## BaAg2Ge2 in I4/mmm, #139
r2SCAN results
energy width of the hyperbolic regime: 0.00 eV
metric chroma (C*): 1
perceptual lightness L*: 71
CIE a*: -1
b* color value (+ yellow, − blue): 0.00
smallest eigenvalue of the plasma frequency tensor: 4.63 eV

## Sc3In2Se4 in P-3m1, #164
r2SCAN+rVV10 results
energy width of the hyperbolic regime: 0.00 eV
metric chroma (C*): 4
perceptual lightness L*: 62
CIE a*: 1
b* color value (+ yellow, − blue): -4
smallest eigenvalue of the plasma frequency tensor: 1.39 eV

## Li5Pt4Bi4 in P-43m
r2SCAN+rVV10 results
energy width of the hyperbolic regime: 0.00 eV
metric chroma (C*): 37
perceptual lightness L*: 81
CIE a*: 5
b* color value (+ yellow, − blue): 36
smallest eigenvalue of the plasma frequency tensor: 6.04 eV

## Sr2As in I4/mmm, #139
r2SCAN results
energy width of the hyperbolic regime: 0.25 eV
metric chroma (C*): 10
perceptual lightness L*: 60
CIE a*: 0.00
b* color value (+ yellow, − blue): -10
α_sol (flat surface): 72 %